Simulation summary

When a Ga atom (bonded to 4 O; 3.21 Å from the defect) at interstitial H (charge +1; as a hydroxyl; nearest metals Zn at 2.3 Å, Zn at 2.3 Å, Zn at 2.5 Å, In at 2.6 Å and Ga at 2.9 Å) in InGaZnO4 (amorphous) is calculated with HSE06 on r2SCAN geometries (remark: such values missed their lab check; a learned potential made the glass), the ⁷¹Ga QCC (C_Q) is 18.2 MHz. We ran r2SCAN meta-GGA on a Ga atom (with a share of the trapped electrons; neighbours O at 1.90, 1.98, 2.01 and 2.11 Å; nearest metal Ga at 2.61 Å; 1.56 Å from the defect) at an O vacancy (charge 0; the missing O was bonded to 3 Ga; nearest metals Ga at 1.4 Å, Ga at 1.6 Å, Ga at 2.3 Å, Ga at 3.4 Å and Zn at 3.4 Å) in amorphous Ga-Zn oxide (Ga:Zn = 2:1) (remark: such values missed their lab check; a learned potential made the glass) and found that its ⁷¹Ga QCC (C_Q) is -10.3 MHz and its electric field gradient asymmetry parameter is 0.51. When a Ga atom (bonded to 4 O at 1.82 to 1.94 Å) in In-Ga-Zn oxide (amorphous, 1:3:2 metal atomic ratio) (pristine, quenched model 1) is calculated with LAK on r2SCAN geometries (remark: such values missed their lab check; a learned potential made the glass), the ⁷¹Ga QCC (C_Q) is -20.0 MHz. We ran r2SCAN meta-GGA on a Ga atom (bonded to 5 O; 2.85 Å from the defect) at interstitial H (charge -1; as H on metal; nearest metals Ga at 1.6 Å, Ga at 1.7 Å, Ga at 2.9 Å, Ga at 3.1 Å and Ga at 3.2 Å) in In-Ga-Zn oxide (amorphous, 1:4:1 metal atomic ratio) (remark: such values missed their lab check; a learned potential made the glass; usually not the lowest form at this charge) and found that its ⁷¹Ga QCC (C_Q) is 9.2 MHz and its electric field gradient asymmetry parameter is 0.76.